Crystal & System & Theory & Remark & Slab energy in excess of the bulk crystal and free H₂O at 0 K, divided by the total area of both surfaces [J/m^2] & Relative energy ΔE taking the bulk m-phase (P21/c) and isolated H₂O at 0 K as zero [meV per cation] \\
\hline
6-cation-layer unsupported (101) slab of polar Pmn2_1 HfO₂ & indexed to 3.4 Å × 5.1 Å × 3.8 Å, 1 H₂O on each surface per 26 Å² of cell area, surfaces labelled according to the as-cut polarization & r2SCAN on r2SCAN+rVV10 geometries & not checked against measurements; the film left that phase as it relaxed, and what it became depends on the search & 0.291 & 204.3 \\